First-principles data

Compound & Space group & System & Method & Remark & Result \\
\hline
CuInS$_3$Sr & Cmcm, No. 63 & -1.5% uniaxial strain along [001], other dimensions held & DFT (PBEsol) & - & E(ε) − E(0) 1.484 meV/atom; σ (uniaxial, tension positive) -1.443 GPa \\
LaRuCrSi2 & I-4m2 & - & HSE06 hybrid DFT & doubtful: it includes the strain energy of another functional's geometry & ΔE$_f$ -0.7 eV per atom \\